| Crystal | Space group | System | Theory | net magnetic moment of the vacancy supercell relative to the pristine supercell [μ_B] |
|---|---|---|---|---|
| CdO₂Sr | Pnma, #62 | neutral cadmium vacancy defect (v_{Cd}) | r2SCAN | 1.12 |
| Ir₂V | P4/mmm, #123 | neutral iridium vacancy defect (Va_{Ir}) | r2SCAN | 0.00 |
| C₂HfNb | R3m, #160 | neutral carbon vacancy defect (v_{C}) | r2SCAN | 0.00 |
| rocksalt NY | Fm3̄m, #225 | neutral nitrogen vacancy defect (v_{N}) | r2SCAN+rVV10 | 0.00 |
| NiGeO3 | R-3 | neutral Ni vacancy | r2SCAN+U | 0.00 |
| MoSi2-type Zr2Pd | I4/mmm | neutral Zr vacancy | r2SCAN | 2.63 |
| GdVO4 | I41/amd | neutral O vacancy | r2SCAN+U | 0.00 |
| Bi₂O₆Sr | P3̄1m, #162 | neutral bismuth vacancy defect (v_{Bi}) | r2SCAN | 1 |
| double perovskite La₂MgO₆Ru | - | neutral oxygen vacancy defect (v_{O}) | r2SCAN | 0.00 |
| CuPdS₂ | Pmna, #53 | neutral sulfur vacancy defect (v_{S}) | r2SCAN | 0.00 |
| Ga₂NY₄ | I4/mmm, #139 | neutral nitrogen vacancy defect (v_{N}) | r2SCAN | 0.00 |
| La4Al3O10 | I4/mmm | neutral O vacancy | r2SCAN | 0.00 |